r²SCAN run on intermetallic Ti2Zn3Ga3 (Pmmm, No. 47) finished: calculated E_gap = 0.00 eV
r²SCAN run on Nb2Ir2In (P4/mbm) finished: calculated E_gap = 0.00 eV